Within CCSD(T)//ωB97X-D3(BJ), the dissociation of GaHI into GaI and H in the gas phase (remark: not checked against measurements) is found to have a BDE at 0 K of 1.03 eV.

A C atom (bonded to 3 H and Si; one of 2 alike) of intact adsorbed SiMe2(NMe2)2 on bare monoclinic-phase HfO2 (-111) substrate (adsorbate coverage of 0.76 per nm²) was studied in PBEsol ΔSCF on r2SCAN+rVV10 geometries (remark: not checked against measurements; at best metastable, as a reacted form is lower), where its C 1s photoemission peak shift on the binding-energy scale, taking C coordinated to 3 H and one Si in vapor-phase SiMe2(NMe2)2 as zero equals -0.03 eV.

Within hybrid DFT (HSE06), a H–H defect pair (H_i–H_i) in sinoite (Si2N2O) (charge +1, spin 1/2, about C1 symmetry, nucleus: O with 2 Si at 1.62 to 1.63 Å, 2.22 Å from the atom with the most spin) (remark: this charge is never the stable one) is found to have a ¹⁷O A-tensor eigenvalue of smallest magnitude of -21.2 MHz, a ¹⁷O principal hyperfine coupling constant (middle by magnitude) of -21.3 MHz, a ¹⁷O principal hyperfine coupling constant (largest in magnitude) of -43.1 MHz and a core contribution to the ¹⁷O Fermi contact term of 5.34 MHz.

Within PBEsol on r2SCAN+rVV10 geometries, the perovskite modification of PbHfO3 (relaxed to zero stress, R3c symmetry, referred to the pseudocubic cell with a ≤ b ≤ c) (remark: not checked against measurements) is found to have a mean O Born charge Z* parallel to a of -3.06 e, an average Z*bb(O) of -3.06 e and a mean oxygen Born dynamical charge along c of -3.06 e.

Within rev-vdW-DF2, C2H2 adsorbed on a bare NiAl(110) slab (non-dissociative adsorption, θ = 1.08 nm⁻²) (remark: the same calculation in r2SCAN+rVV10 missed its lab check) is found to have a ΔE_ads (negative means binding) of -2.15 eV.

An O atom (bonded to 2 In and 1 Zn; 3.13 Å from the defect) at an O vacancy holding one H (charge +1; as H on metal; the missing O was bonded to 2 Ga and 1 Zn; nearest metals Ga at 1.8 Å, Zn at 1.9 Å, Ga at 2.6 Å, Ga at 2.7 Å and Ga at 3.7 Å) in a-InGaZnO (In:Ga:Zn = 2:1:1) was studied in DFT (r2SCAN) (remark: not checked against measurements; a learned potential made the glass; without the cell's charged background, about 0.2 eV higher per unit of positive charge; with the core hole its sign may differ), where its initial-state O 1s core-level binding energy shift relative to the O average in the defect-free film equals -0.32 eV and its O 1s BE shift (initial state only, same atom, defective minus pristine) equals 0.12 eV.

Within DFT (r2SCAN), a C–Ge defect pair (C_Si–Ge_Si) in beta-Si3N4 (charge -2, C1 symmetry, local vibrational mode: the highest of 2 found about its light atoms, in a phonon gap) (remark: further local modes may be missing; may lie within the host's longitudinal optical band) is found to have a normalized kinetic energy distribution (KED) weight in the mode for a neighboring N atom 1.47 Å away from the defect's C of 0.06 and an angle between the c axis and the displacement of the defect C atom of 25 °.

Within rev-vdW-DF2, Ru(0001) with subsurface interstitial H (15.7 H/nm² adlayer (9 per cell), weakest-bound atom placed in its most stable position 2.15 to 4.3 Å beneath the surface, all others adsorbed) is found to have a Δr_max of the host atoms (due to all H in the cell) of 0.06 Å and an energy needed to deform the host lattice to accommodate all H atoms in the cell of 0.24 eV.

Within RPBE, interfacial Al in the Ru(0001)/Ti-TiN(111) coincidence interface (Ti-terminated TiN) (Γ = 1/1.01 atoms/nm², 16:13 interface supercell, twisted by 13.9°, TiN lattice strained 0.3% and 0.3%) (remark: the same calculation in r2SCAN missed its lab check; an idealized interface, with no sites tried inside the TiN; the conductor would break within itself first) is found to have a solute-induced change in the work of separation per solute atom in the Rice-Wang model, solute on the TiN side after fracture (negative = embrittling) of 0.91 eV.

Within r2SCAN+rVV10, the reaction Y-O + HF → Y-F + H-O of one molecule with one Y-O bond in amorphous phase of Y2O3 (one typical site with d(Y–O) = 2.25 Å, CN(attacked Y) = 6 O, CN(leaving O) = 4 Y, ∠Y–O–Y = 97°, 100° and 149° to this bond) (remark: a learned potential made the glass) is found to have a calculated gamma-point energy gap of the simulation cell before exposure to the molecule of 4.28 eV.

Within r2SCAN+rVV10, RuCpEt(CO)2 adsorbed on TiN(111), with a full layer of O in the places of the next N, and H on one O in three (non-dissociative adsorption, θ = 1.08 nm⁻²) (remark: an idealized termination) is found to have a surface deformation energy of 0.04 eV, an adsorbate preparation energy of 0.04 eV, an E_int between the deformed adsorbate and surface of -1.02 eV and a nonlocal correlation contribution to the adsorption energy (dispersion) of -0.55 eV.

Within HISS, an N DB with two Si back bonds near the Si3N4/(001) Si interface (4.1 Å deep in a-Si3N4, measured from interface 2) (remark: one site in one model; shallow levels aren't counted) is found to have a stable charge q for EV ≤ EF ≤ EC of Si of -1 e.

Within DD-PBE0 on HSE06 geometries, a Zn–C defect pair (Zn_Si–C_i) in diamond cubic Si (#227) (charge -1, spin 1/2, about C2v symmetry, nucleus: Zn with 1 C at 1.94 Å and 2 Si at 2.29 Å, part of the defect, 1.94 Å from the atom with the most spin) (remark: a lower, rearranged state exists; the isotropic part lacks core polarization) is found to have an isotropic hyperfine coupling constant of ⁶⁷Zn of -17.7 MHz and a ⁶⁷Zn dipolar hyperfine coupling T (A∥ = a_iso + 2T) of -2.39 MHz.

Within DFT (r2SCAN), an O atom (neighbours In at 2.09 Å (which has 4 O), In at 2.13 Å (4 O), Zn at 2.15 Å (4 O), Zn at 2.16 Å (4 O); 2.55 Å from the defect) at an O vacancy (charge +1; the missing O was bonded to 2 In and 1 Ga; nearest metals Ga at 1.7 Å, In at 2.0 Å, In at 2.3 Å, Ga at 3.3 Å and Zn at 3.8 Å) in low-density amorphous InGaZnO4 (4.75 g/cm³) (remark: a learned potential made the glass; this form is never the stable one in HSE06) is found to have a s-channel spin population in the atom's projector augmented-wave sphere of 0.005 electrons and an atomic p spin population (PAW sphere) of 0.059 electrons.

Within RPBE//r2SCAN+rVV10, the ligand transfer F* + SiCl4 → Cl* + SiFCl3, which hands Cl to a top Al atom (originally bonded to 6 F; already with 2 Cl in place of as many F) on α-AlF3(01-12) at its sixfold site (1.92 nm² cell) (remark: not checked against measurements; other bonds change too; the ligand ends on another atom) is found to have a ΔE_rxn (separated reactants → separated products) of 0.70 eV.

Within ωB97M-V/SMD//B3LYP-D4, H3O⁺-assisted hydrolysis of Sn(OH)3–OSn(OH)3 (a cluster mimicking SnO2) at the Sn–O bond in water (hydrolysis reaction, 4 additional explicit waters, etchant concentration 1 mol/L) (remark: this method missed its lab check; includes the metal's uptake of water; the metal may hold too few waters; forms with a further bridge, which can be much lower, were left out) is found to have a ΔEel(separated reactants → reactant complex) of -168.5 kJ mol⁻¹, an electronic energy of the Sn–O bond-breaking TS with respect to the isolated reactants of -128.0 kJ mol⁻¹ and an electronic energy change from the isolated reactants to the product complex of -153.6 kJ mol⁻¹.

Within PBE0-D3(BJ)//ωB97X-D3(BJ), the ionizing collision of an electron with a free GeBr3I molecule producing GeBr2I + Br⁺ + 2e (remark: not checked against measurements) is found to have a thermochemical threshold at 0 K of 14.72 eV.

the gas-phase dissociative electron attachment e⁻ + AgMe → Ag + CH3⁻ was studied in CCSD(T)//ωB97X-D3(BJ) (remark: not checked against measurements), where its thermochemical threshold at 0 K equals 1.80 eV.

the gas-phase ion-pair formation e⁻ + Co(acac) → Co⁺ + acac⁻ + e⁻ (acac: acetylacetonato) was studied in PBE0-D3(BJ)//ωB97X-D3(BJ) (remark: not checked against measurements), where its thermochemical threshold at 0 K equals 8.60 eV.

Within r2SCAN with semicore states, a Zn atom (bonded to 6 O at 2.00 to 2.46 Å) in amorphous In-Ga-Zn oxide (In:Ga:Zn = 2:3:1) (defect-free, quenched sample 1) (remark: such values missed their lab check; a learned potential made the glass) is found to have a ⁶⁷Zn C_Q of 22.2 MHz.

Within optB86b-vdW on r2SCAN geometries, Ir diffusion by exchange with a vacancy in Cu (#225) (occupying the Cu lattice site, associated with a missing Cu atom) (remark: not checked against measurements) is found to have a 3D migration barrier of 1.41 eV, a highest transition-state energy among the impurity hops, referenced to the ground-state impurity–vacancy complex of 1.41 eV and a solute–vacancy binding energy (positive = attractive) of 0.03 eV.

the gas-phase oxidative addition of CH4 to RhCl(PF3) to form RhH(CH3)Cl(PF3) was studied in r2SCAN-D4//ωB97X-D3(BJ) (remark: the same calculation in ωB97M-V missed its lab check on activation energies), where its Δ‡H at 298 K (singlet PES, referenced to separated reactants) equals -24.5 kJ mol⁻¹.

Within scalar-relativistic r2SCAN, the isolated neutral Ge–Kr diatomic system (stationary Kr atom bombarded by Ge at the stated lab energy, classical treatment, repulsive wall only, lowest state found) (remark: not checked against measurements) is found to have a −(1/N)(dE/dx)_n at E = 187 eV of 401 eV Å², a −(1/N)(dE/dx)_n at E = 560 eV of 718 eV Å², a −(1/N)(dE/dx)_n at E = 1867 eV of 1310 eV Å² and a −(1/N)(dE/dx)_n at E = 5600 eV of 2050 eV Å².

substitutional W at the Ru site 2.2 Å below the Ru/Si-terminated (110) surface of CsCl-type RuSi was studied in rev-vdW-DF2 (remark: this method missed its lab check on pure metals), where its substitution energy E_sub (W on the Ru site, elemental solid reference states) equals 2.10 eV and its segregation energy E_seg with respect to the same type of site at a depth of 4.2 Å (negative if this site is favoured) equals 0.33 eV.

An O atom (bonded to 3 In; 3.53 Å from the defect) at interstitial H (charge +1; as a hydroxyl; nearest metals Ga at 2.4 Å, Zn at 2.6 Å, In at 2.7 Å, Ga at 2.8 Å and In at 2.9 Å) in a-InGaZnO (In:Ga:Zn = 2:2:1) was studied in DFT (r2SCAN) (remark: such values missed their lab check; a learned potential made the glass), where its ¹⁷O NMR quadrupolar coupling parameter C_Q equals 4.43 MHz and its quadrupolar asymmetry parameter ηQ equals 0.11.

Within transition-state theory on optB88-vdW//r2SCAN+rVV10, the reaction [C4H9O3P]H* + HfCl4 → [C4H9O3P]HfCl3* + HCl at a full inhibitor layer of butylphosphonic acid (bound by BuPO3H2 + OH* → PC4H10O3* + H2O; 5.4 per nm²) on amorphous Al2O3 with 7.2 OH per nm² (1.11 nm² cell, gas at 10 Pa) (remark: not checked against measurements; from a constrained structure, not a true saddle; one patch of a glass that a learned potential made; the reference layer relaxed to a lower form; the slab has a lower form; the top may be a constrained point on the way into the layer; with estimated vibrations) is found to have an Arrhenius activation energy of the reaction from the adsorbed state at 250 °C of 0.74 eV, a base-10 logarithm of the unimolecular rate constant from the adsorbed state in s⁻¹ at 250 °C of 5.4 and a log10 of the reactive uptake coefficient at 250 °C of -6.8.

Within optB88-vdW//rev-vdW-DF2, Al(CH3)3Br* → Al(CH3)2Br* + CH3* on Al-terminated Al3Ta(110) (remark: this method puts whole depositions too far uphill) is found to have an energy of reaction with all species adsorbed separately of -0.51 eV.

An O-for-P substitution in zinc blende InP (charge state q = 0, spin S = 1/2, defect density 1×10²⁰ cm⁻³) was studied in PBEsol (partly with r2SCAN force constants) + T-matrix and Boltzmann transport (remark: the same calculation in r2SCAN missed its lab check; leaves out scattering by the defect's spin or reorientation), where its lattice thermal conductivity κL at 200 K equals 53.8 W/mK, its lattice thermal conductivity κL at 400 K equals 25.7 W/mK and its lattice thermal conductivity κL at 600 K equals 15.6 W/mK.

skutterudite LaOs4P12 (r2SCAN-optimized geometry) was studied in HSE06 + Boltzmann transport with a constant relaxation time (remark: the same calculation in r2SCAN missed its lab check on Hall coefficients for a constant mean free path), where its ordinary RH at 295 K (low-field limit, negative if electron-like) equals 13.8 ×10⁻¹⁰ m³/C.

the gas-phase dissociative ionization e⁻ + SnCl2(py) → SnCl(py)⁺ + Cl + 2 e⁻ (py: pyridine) was studied in PBE0-D3(BJ)//ωB97X-D3(BJ) (remark: not checked against measurements), where its thermochemical threshold at 0 K equals 9.80 eV.

SiH2OCH(CH3)2(ads) → CH3CH(CH3)O(ads) + SiH2(ads) on C54-phase TiSi2(111) with Si termination was studied in rev-vdW-DF2 (remark: this method missed its lab check), where its forward activation barrier from the adsorbed reactant equals 0.34 eV.

Within hybrid DFT (HSE06), a vacancy–vacancy defect pair (Vac_O–Vac_Si) in low quartz (SiO2) (q = +1, S = 1/2, approximately C1 symmetry) (remark: this charge is never the stable one) is found to have a sum of O atomic spin populations of 1.00 electrons and a sum of Si atomic spin populations of 0.00 electrons.